Simulation summary

BiPtO (P4/nmm), (001) surface by r²SCAN => γ_surf 0.27 J/m2
(100)-oriented Ca2WO5 surface (Pna2_1) by r2SCAN+U => γ_surf 0.77 J/m2
(11-20)-oriented hexagonal C40 titanium disilicide surface by r²SCAN => γ_surf 1.86 J/m2
(121)-oriented BeInAlSiAs4 surface (I-4) by r2SCAN+rVV10 => γ_surf 1.06 J/m2
WO3 (R3), (10-14) surface by r2SCAN+U => γ_surf 0.61 J/m2
La4NiOs7 (R-3m), (0001) surface, no spin by r²SCAN => γ_surf 1.19 J/m2
PbSn3O8 (Immm), (010) surface by r2SCAN+rVV10 => γ_surf 1.41 J/m2
TlGa5Te8 (I-4m2), (301) surface by r2SCAN+rVV10 (remark: perhaps lowered by a distortion) => γ_surf 0.38 J/m2
(001)-oriented Te8S surface (C2) by r²SCAN => γ_surf 0.15 J/m2
KNbO2 (P63/mmc), (0001) surface by r²SCAN => γ_surf 0.52 J/m2
(010)-oriented Ag2MgTe2 surface (Fdd2) by r2SCAN+rVV10 => γ_surf 0.33 J/m2
(110)-oriented Ta3Ru surface (Fm-3m) by r²SCAN => γ_surf 2.76 J/m2